- RhPt2Al3 in P4/mmm: r²SCAN density of states within about 0.2 eV of the Fermi energy 0.357 states/eV per atom
- cubic OsAl in #221, (110) slab, 6.4 Å film: HSEsol density of states within about 0.2 eV of the Fermi energy 0.644 states/eV per atom
- hexagonal LaRuIn in #189, (10-10) slab, 6.4 Å film: HISS density of states within about 0.2 eV of the Fermi energy 0.288 states/eV per atom
- VZnGa2, film with its surfaces parallel to the (100) planes, about 9 Å thick, with Ti for the outermost V: HSE density of states within about 0.2 eV of the Fermi energy 0.373 states/eV per atom, near-E_F spin polarization -46.31 %
- orthorhombic TiBi2 in #70, (010) slab, 5.1 Å film: r²SCAN density of states within about 0.2 eV of the Fermi energy 0.725 states/eV per atom
- V2CoNi2Si4 in P3m1, (11-20) surface, 3.8 Å film: GGA-PBEsol density of states within about 0.2 eV of the Fermi energy 0.788 states/eV per atom, near-E_F spin polarization 22.44 %, largest local magnetic moment (spin contribution) 1.745 Bohr magnetons
- Ti2NbSb, film with its surfaces parallel to the (110) planes, about 10 Å thick (on the ordered crystal's own axes), with As for the outermost Sb: r²SCAN density of states within about 0.2 eV of the Fermi energy 0.923 states/eV per atom
- V10Mo in C2/m, (100) surface, 5.3 Å film: HSE density of states within about 0.2 eV of the Fermi energy 0.784 states/eV per atom
- tetragonal MoRh4 in #87, (110) slab, 12.8 Å film: rev-vdW-DF2 density of states within about 0.2 eV of the Fermi energy 1.203 states/eV per atom
- cobalt distannide, film with its surfaces parallel to the (100) planes, about 13 Å thick, with Sc for the outermost Sn: HSE12s density of states within about 0.2 eV of the Fermi energy 0.444 states/eV per atom
- NiCu4, film with its surfaces parallel to the (110) planes, about 8 Å thick ({210} on the underlying cubic axes): vdW-DF-cx density of states within about 0.2 eV of the Fermi energy 0.489 states/eV per atom
- Y3PdZn2 in P4/mmm, (110) surface, 7.5 Å film: HSE (remark: doubtful) density of states within about 0.2 eV of the Fermi energy 0.765 states/eV per atom
- orthorhombic CrRh in #65: vdW-DF-C09 density of states within about 0.2 eV of the Fermi energy 1.035 states/eV per atom, average band velocity magnitude at E_F 2.770 10⁵ m/s
- orthorhombic ScCuB in #63, (100) slab, 6.8 Å film: r2SCAN+D3(BJ)-ATM density of states within about 0.2 eV of the Fermi energy 0.629 states/eV per atom
- tetragonal TaMo in #139, (110) slab, 4.8 Å film: r²SCAN density of states within about 0.2 eV of the Fermi energy 0.995 states/eV per atom
- Mg2Zr2Zn, (001) film, about 10 Å thick (on the ordered crystal's own axes), with Hg for the outermost Mg: DFT-LDA density of states within about 0.2 eV of the Fermi energy 0.693 states/eV per atom